Simulation summary

When a statistically disordered mixed crystal of Cr₀.₂₅Pb₀.₇₅S in Fm-3m is calculated with r²SCAN+rVV10, the average magnitude of the local Cr spin moment (atomic spheres) is 3.42 Bohr magnetons.